We ran RPBE on r2SCAN geometries on substitutional Cu on the Ti site at the maximum of the generalized stacking fault energy (GSFE) curve for 1/3[-12-10] slip on the (10-10) plane in hexagonal Ti in P63/mmc (remark: not checked against measurements) and found that its segregation energy at the site closest to the fault plane (negative = bound) is 0.209 eV and its minimum segregation energy among sites near the fault, negative if attractive is -0.220 eV.
When cobalt replacing one host atom in the outermost plane of the ruthenium (10-11) surface is calculated with rev-vdW-DF2 (remark: this method missed its lab check on pure metals; reference state: a lower magnetic state may have been missed), the segregation energy E_seg with respect to the same type of site at a depth of 4.4 Å (negative if this site is favoured) is -0.34 eV.
We ran PBEsol on rescaled r2SCAN geometries (VASP) on Ga on Ag's site at the coherent twin boundary on (111) in Ag in Fm-3m (remark: not checked against measurements) and found that its segregation energy at the site closest to the fault plane (negative = bound) is -0.026 eV.
When Be on Pt's site at the coherent twin boundary on (111) in Pt in Fm-3m is calculated with PBEsol on r2SCAN geometries (remark: not checked against measurements), the segregation energy at the site closest to the fault plane (negative = bound) is 0.037 eV and the minimum segregation energy among sites near the fault, negative if attractive is -0.021 eV.
We ran r2SCAN (VASP) on substitutional Ge on the N site at the (111) intrinsic stacking fault in cubic AlN in F-43m (net charge -1 e) (remark: not checked against measurements; uncertain by about 0.02 eV from the potential step across the fault) and found that its dopant segregation energy at the site closest to the fault plane, taken from the side of the polar fault with the lower dopant energy, negative values meaning segregation is favored is 0.509 eV and its minimum segregation energy over sites near the planar fault, for the side of the polar fault on which the defect has the lower energy, negative if bound to the fault is 0.082 eV.
We ran BEEF-vdW on rescaled rev-vdW-DF2 geometries on Sn_Al in NiAl(100) (Al termination, depth 2.9 Å) (remark: the same calculation in rev-vdW-DF2 missed its lab check on pure metals) and found that its segregation energy E_seg with respect to the same type of site at a depth of 5.7 Å (negative if this site is favoured) is -0.11 eV.
When Zr at one N site 0.8 Å deep in the N-terminated ε-TaN(10-11) slab (Zr displaced from the lattice site after relaxation) is calculated with r2SCAN+rVV10 on rescaled rev-vdW-DF2 geometries (remark: the same calculation in rev-vdW-DF2 missed its lab check on pure metals; reference state: metastable, as a structure with a displaced host atom lies over 1 eV lower), the segregation energy E_seg with respect to the same type of site at a depth of 4.8 Å (negative if this site is favoured) is -9.24 eV.
When one N atom filling a single Sc vacancy in the top atomic layer of the Sc-terminated (010) facet of ScSi (c < a < b setting, N moves off the lattice site on relaxation) is calculated with r2SCAN+rVV10 on rescaled rev-vdW-DF2 geometries (remark: the same calculation in rev-vdW-DF2 missed its lab check on pure metals; metastable, as the impurity lies lower away from the site; reference state: run without spin, though it may be magnetic; reference state: metastable, as the impurity lies lower away from the site), the segregation energy E_seg with respect to the same type of site at a depth of 4.8 Å (negative if this site is favoured) is -1.42 eV.
We ran RPBE on rescaled rev-vdW-DF2 geometries on the ZrSi2(021) slab with one As atom substituted at the Zr site 4.3 Å below its Si-terminated surface (c shortest, b longest axis (c < a < b)) (remark: the same calculation in rev-vdW-DF2 missed its lab check on pure metals; reference state: metastable, as a structure with a displaced host atom lies lower) and found that its segregation energy E_seg with respect to the same type of site at a depth of 4.6 Å (negative if this site is favoured) is 0.21 eV.
We ran RPBE on rescaled r2SCAN geometries (VASP) on Si on Sc's site at the coherent twin boundary on (111) in Al3Sc in Pm-3m (a mirror twin) (remark: not checked against measurements; the reference site may not be converged) and found that its segregation energy at the site closest to the fault plane (negative = bound) is -0.127 eV.
We ran RPBE on r2SCAN geometries on Pt on Hf's site at the I2 stacking fault on (0001) in Hf in P63/mmc (remark: not checked against measurements; a lower structure may be missing) and found that its segregation energy at the site closest to the fault plane (negative = bound) is -0.223 eV and its minimum segregation energy among sites near the fault, negative if attractive is -0.239 eV.